Computed values

Q: What does r2SCAN+rVV10 give for SrTiO3(001) (tetragonal, TiO2-terminated), starting from the bare surface, with 9.9 O per square nanometre exchanged for 2 F apiece (surface area of 1.21 nm² per cell) (remark: a rebuilt layer, which a real surface needn't reach; the slab may be too thin)?
A: The broken back-bond count per simulation cell is 35.